Computed values

| formula | space group | theory | result |
|---|---|---|---|
| K2 O12 Ta3 W1 | R-3m, no. 166 | HSE06 hybrid DFT | calculated energy gap 0.00 eV |
| Ag6 Ga1 Mg3 | P2_1/m, no. 11 | r2SCAN meta-GGA | formation energy from the elements -0.13 eV per atom |